amorphous In-Zn oxide (In:Zn = 5:1), O atom (bonded to 4 In at 2.15 to 2.23 Å), defect-free, quenched sample 3 / HSE06 on r²SCAN geometries (remark: such values missed their lab check; a learned potential made the glass) / nuclear quadrupole coupling constant C_Q of ¹⁷O: -2.88 MHz
amorphous oxide with a metal composition of In:Ga:Zn = 3:1:1, O atom (bonded to 3 In; 3.65 Å from the defect) at an O vacancy (charge +2; the missing O was bonded to 2 In, 1 Ga and 1 Zn; nearest metals Zn at 2.3 Å, In at 2.5 Å, In at 2.7 Å, Ga at 2.9 Å and In at 3.1 Å) / HSE06 on r²SCAN geometries (remark: such values missed their lab check; a learned potential made the glass) / nuclear quadrupole coupling constant C_Q of ¹⁷O: 4.90 MHz
amorphous In-Ga-O with In:Ga = 1:5, O atom (bonded to 3 Ga; 2.94 Å from the defect) at interstitial H (charge -1; as H on metal; nearest metals Ga at 1.9 Å, In at 1.9 Å, Ga at 3.0 Å, Ga at 3.2 Å and Ga at 3.5 Å) / HSE06 on r²SCAN geometries (remark: such values missed their lab check; a learned potential made the glass; usually not the lowest form at this charge) / nuclear quadrupole coupling constant C_Q of ¹⁷O: 7.01 MHz
amorphous oxide with a metal composition of In:Ga:Zn = 1:1:2, O atom (bonded to 1 In, 2 Ga and 1 Zn; to 2 Ga and 1 Zn without the defect; 2.90 Å from the defect) at interstitial H (charge +1; as a hydroxyl; nearest metals Zn at 2.4 Å, Zn at 2.4 Å, Zn at 2.5 Å, In at 2.7 Å and Zn at 2.8 Å) / HSE06 on r²SCAN geometries (remark: such values missed their lab check; a learned potential made the glass; includes a lasting rearrangement of the glass; the sign means little, as η is near 1) / nuclear quadrupole coupling constant C_Q of ¹⁷O: -3.20 MHz